- Pd₁₃Si₂ in P1̄: DFT (r2SCAN) adsorption energy of H by r2SCAN -0.72 eV
- MnNi₂(116) surface in I4₁/amd: DFT (r2SCAN) adsorption energy of H by r2SCAN -0.68 eV, adsorption energy of CO by r2SCAN -1.876 eV, adsorption energy of H less that of CO by r2SCAN 1.20 eV
- LaPd₂Al₂(001) surface in P4/nmm: DFT (r2SCAN) adsorption energy of H by r2SCAN -0.63 eV
- rocksalt tantalum carbide(100) surface in Fm3̄m, slab: large: DFT (r2SCAN) adsorption energy of H by r2SCAN -0.03 eV, adsorption energy of OH by r2SCAN -1.034 eV, adsorption energy of H less that of OH by r2SCAN 1.01 eV
- Y₃CBi(100) surface in Pm3̄m, slab: large: DFT (r2SCAN) adsorption energy of H by r2SCAN -0.86 eV
- BiRu₂O₇(110) surface in I2₁2₁2₁: DFT (r2SCAN) adsorption energy of H by r2SCAN -2.16 eV, adsorption energy of CH3 by r2SCAN -0.41 eV, adsorption energy of H less that of CH3 by r2SCAN -1.75 eV
- Nd2Ir in Pnma, (001) surface, slab: large: DFT (r2SCAN) adsorption energy of H by r2SCAN -0.74 eV, adsorption energy of CO by r2SCAN -1.96 eV, adsorption energy of H less that of CO by r2SCAN 1.22 eV
- Ni₂Rh₃(112̄) surface in C2/m: DFT (r2SCAN) adsorption energy of H by r2SCAN -0.577 eV
- GdCo₂Ni₂B(001) surface in Cmm2: DFT (r2SCAN) adsorption energy of H by r2SCAN -0.99 eV, adsorption energy of N by r2SCAN -1.24 eV, adsorption energy of H less that of N by r2SCAN 0.25 eV
- HfTa3Ga2 in P4/mmm, (001) surface, slab: large: DFT (r2SCAN) adsorption energy of H by r2SCAN -1.23 eV, adsorption energy of N by r2SCAN -4.08 eV, adsorption energy of H less that of N by r2SCAN 2.843 eV
- NbMo5 in Cmmm: DFT (r2SCAN) adsorption energy of H by r2SCAN -0.90 eV, adsorption energy of S by r2SCAN -3.40 eV, adsorption energy of H less that of S by r2SCAN 2.49 eV
- GdNiIn(112̄1) surface in P6̄2m: DFT (r2SCAN) adsorption energy of H by r2SCAN -0.85 eV, adsorption energy of O by r2SCAN -2.10 eV, adsorption energy of H less that of O by r2SCAN 1.25 eV
- MgTi4N5 in Immm: DFT (r2SCAN) adsorption energy of H by r2SCAN 0.25 eV
- Zr₂AlGe(001) surface in Amm2, slab: large: DFT (r2SCAN) adsorption energy of H by r2SCAN -0.61 eV
- rhombohedral CuTi₂S₄(011̄2) surface: DFT (r2SCAN) adsorption energy of H by r2SCAN 0.33 eV, adsorption energy of Cl by r2SCAN -1.12 eV, adsorption energy of H less that of Cl by r2SCAN 1.45 eV
- Ni₄SiB(111) surface in Pnma, slab: large: DFT (r2SCAN) adsorption energy of H by r2SCAN -0.62 eV, adsorption energy of N by r2SCAN -0.79 eV, adsorption energy of H less that of N by r2SCAN 0.166 eV